amorphous As0.2Te0.2Se0.6 by r2SCAN+rVV10 (remark: a learned potential made the glass; this method failed its lab check; its conductivities tend to be low) => kAF (T = 600 K) 0.144 W/mK
amorphous As28Te65Se7 by r2SCAN+rVV10 (remark: a learned potential made the glass; this method failed its lab check; its conductivities tend to be low) => kAF (T = 100 K) 0.123 W/mK, kAF (T = 150 K) 0.127 W/mK, kAF (T = 200 K) 0.129 W/mK, kAF (T = 250 K) 0.130 W/mK, kAF (T = 400 K) 0.130 W/mK, kAF (T = 500 K) 0.131 W/mK